DFT results

formula; space group; case; theory; remark; result
ThNBr; P4/nmm; interstitial H; DD-RSH-CAM; -; "transition level above valence band (+1/-1) 2.83 eV; transition level below conduction band (+1/-1) 1.32 eV"
Y2TeSe2; Immm; Y vacancy; r²SCAN+rVV10 with HSE06 band edges; -; "transition level above valence band (-2/-3) 0.97 eV; transition level below conduction band (-2/-3) 1.16 eV"
gallium arsenide; -; Cu-Ga pair (Cu_Ga–Ga_As); r²SCAN; "Cu_Ga–Ga_As(+2) can rearrange into a lower defect; Cu_Ga–Ga_As can rearrange into a lower defect"; transition level above valence band (+2/0) 0.12 eV
Sr2Ti3O8; C2/m; N on O's site, site 4i at 0.09 0 0.4; HSE; -; "transition level above valence band (+3/+2) 1.63 eV; transition level below conduction band (+3/+2) 2.86 eV"
Mg2CdTe3; Cc; Li on Cd's site; r²SCAN+rVV10 with HSE06 band edges; further charges may be stable; "transition level above valence band (0/-1) 0.56 eV; transition level below conduction band (0/-1) 2.15 eV"
monoclinic Al₂Si₂O₇; C2/c, monoclinic; O vacancy, 8f site at (0.21, 0.42, 0.11); HSE; further charges may be stable; "transition level above valence band (+2/0) 3.53 eV; transition level below conduction band (+2/0) 3.66 eV"
orthorhombic ordered W₀.₅Mo₀.₅S₂; Cmm2, orthorhombic; S antisite on the W site; r²SCAN+rVV10 with HSE06 band edges; -; "transition level above valence band (0/-1) 0.75 eV; transition level below conduction band (0/-1) 0.78 eV; transition level above valence band (-1/-2) 1.33 eV; transition level below conduction band (-1/-2) 0.21 eV"
BaMgAsF; P4/nmm; As vacancy; DD-RSH-CAM; further charges may be stable; "transition level above valence band (+3/+2) 0.34 eV; transition level below conduction band (+3/+2) 2.29 eV; transition level above valence band (+2/+1) 0.86 eV; transition level below conduction band (+2/+1) 1.77 eV; transition level above valence band (+1/0) 2.29 eV; transition level below conduction band (+1/0) 0.34 eV"